First-principles data

Cd2AsBr (space group #160); optB88-vdW; formation energy from the elements: -0.43 eV/atom
InGaAlP3 (space group #156); PBE; formation energy from the elements: -0.40 eV/atom
FeCo2Pt (space group Pmm2); MACE-MPA-0 (machine-learned potential); formation energy from the elements: -0.05 eV/atom
cubic KCdF3 (space group Pm-3m); LDA; formation energy from the elements: -2.55 eV/atom
NiPt3Si4 (space group #6); MACE-MPA-0 (machine-learned potential); formation energy from the elements: -0.64 eV/atom
Ti3VO8 (space group #12); PBE; formation energy from the elements: -2.85 eV/atom
Mg4Cu3O7 (space group #166); r2SCAN; formation energy from the elements: -1.91 eV/atom
YScGaN3 (space group #156); PET-MAD-S 1.6 (machine-learned potential); formation energy from the elements: -1.40 eV/atom
Fe8Co7Ni (space group #123); PBE; formation energy from the elements: -0.04 eV/atom
AgSbS2 (space group #166); PBE; formation energy from the elements: -0.14 eV/atom; vs observed: AgSbS2 (phase not stated): formation enthalpy = -103 kJ/mol (298 K, EMF)
TaSiC2 (space group P3m1), P3m1 order with 38% unlike pairs; PET-OMat-S (machine-learned potential); formation energy from the elements: 0.04 eV/atom
Ba2OI2 (space group #72); LDA; formation energy from the elements: -2.57 eV/atom
HfZrRe2Si2 (space group #38); PBE; formation energy from the elements: -0.77 eV/atom
YScN2 (space group #74); LDA (remark: doubtful: it includes the strain energy of another functional's geometry); formation energy from the elements: -2.21 eV/atom
Ag2GaBC2 (space group #187); PBEsol (remark: doubtful); formation energy from the elements: 0.92 eV/atom
ordered Mo5Ge1.5Si1.5 (space group #42); PET-OMat-S (machine-learned potential); formation energy from the elements: -0.24 eV/atom